When the etch step (*O)SiF3 + CF3(g) → *O• + SiF3(CF3)(g) (CF3• breaking the last Si-O back bond, from the Si side; once the site has reacted with 1 HF) on amorphous-phase SiO2, θ(F) = 4.1 nm⁻² (bonded neighbors of one Si in the initial state: F (1.56 Å), F (1.56 Å), F (1.57 Å), O (1.60 Å), lateral cell area 1.45 nm²) is calculated with transition-state theory on HSE06-D3(BJ)//r²SCAN+rVV10 (remark: this method missed its lab check on barriers; one patch of a glass that a learned potential made; one site of one small amorphous model; semilocal DFT tends to lower or remove radicals' barriers; the surface is metastable, as it has a lower form), the log10(rate/s⁻¹) per free site, from the gas at 1 Torr and 25 °C is -44.6, the log10(rate/s⁻¹) per free site, from the gas at 1 Torr and 250 °C is -24.9, the log10(rate/s⁻¹) per free site, from the gas at 1 Torr and 600 °C is -14.1, the log10 of the surface reaction rate constant in s⁻¹ at 25 °C, from the adsorbed state is -37.8, the log10 of the surface reaction rate constant in s⁻¹ at 250 °C, from the adsorbed state is -16.6 and the log10 of the surface reaction rate constant in s⁻¹ at 600 °C, from the adsorbed state is -5.4.
We ran transition-state theory on rev-vdW-DF2//r²SCAN+rVV10 on the reaction GeH3Cl(g) → GeH3* + Cl* (dissociative adsorption; GeH3 goes to the Ge rest atom and Cl to the Ge adatom) at an adatom and the nearest rest atom (bare Ge and bare Ge) on clean Ge(111)-(2×2) adatom reconstruction (surface supercell of 1.66 nm²) (remark: r2SCAN+rVV10 missed its lab check on barriers) and found that its log10(rate/s⁻¹) per free site from the gas at 1 Torr, 300 °C is 2.0, its log10(rate/s⁻¹) per free site from the gas at 1 Torr, 400 °C is 2.0, its log10(rate/s⁻¹) per free site from the gas at 1 Torr, 500 °C is 2.0, its log10 of the surface reaction rate constant in s⁻¹, starting from the adsorbed state, at 300 °C is 9.4, its log10 of the surface reaction rate constant in s⁻¹, starting from the adsorbed state, at 400 °C is 9.7 and its log10 of the surface reaction rate constant in s⁻¹, starting from the adsorbed state, at 500 °C is 9.9.